| Compound | Symmetry | System | Functional | Remark | Result |
|---|---|---|---|---|---|
| L12 TaCo3 | Pm-3m | W substituting for Ta, 1 in 8 | PET-OMat-S (machine-learned potential) | - | substitution energy 0.67 eV |
| Hf2S4Se2Sn | P3m1 | P_S (site 4 of 4), 1 in 16 | SevenNet-l3i5 (machine-learned potential) | doubtful: it includes the strain energy of another functional's geometry | substitution energy 2.13 eV |
| Cu2ZnSiS3Se | Cm | Co substituting for Cu, 1 in 8 | DFT (PBEsol) | - | net spin moment of the cell 2 μB; largest spin moment on one atom 1.534 μB |
| Al6Ca4O13 | I-43m | Ti_Al, 1 in 12 | PBEsol+SOC | - | net spin moment of the cell 0.921 μB; largest spin moment on one atom 0.666 μB; largest orbital moment on one atom, in size 0.031 μB |
| stibnite S3Sb2 | Pnma | 2D form, 2 layers | r2SCAN+D3(BJ) | - | hole mass (harmonic mean over directions) 0.888 m_e |
| GeNiO3 | R-3 | (0001) face, 4.5 Å film | hybrid DFT (HSE06) | - | surface energy 0.78 J/m2 |
| Ag3Se3Sn | R-3 | Se_Sn^0, 28-atom cell | DFT (r2SCAN) | - | mean outward shift of the defect site's first shell of neighbours -0.110 Å; largest shift of a host atom 0.163 Å |
| CuSn2 | Pnma | (0 0 1) face, 17.6 Å film | r2SCAN+SOC | - | surface energy 0.38 J/m2 |
| Co2FeW | P4/mmm | Mn_Fe, 1 in 8 | SevenNet-l3i5 (machine-learned potential) | - | substitution energy -0.22 eV |
| Ge2HfO8Ti | P2 | V_Ge^0 (site 2 of 2), 24-atom cell, from the pure elements | r2SCAN+D3(BJ) | - | formation energy 11.30 eV |
| AuSn | Pm-3m | (1 1 0) face, 14.8 Å film | PET-MAD-S 1.6 (machine-learned potential) | - | surface energy 0.41 J/m2 |
| InPd2RhSn2Y3 | Cm | Pd_Y^0 (site 1 of 2), 27-atom cell, from the pure elements | DFT (r2SCAN) | - | formation energy 2.44 eV |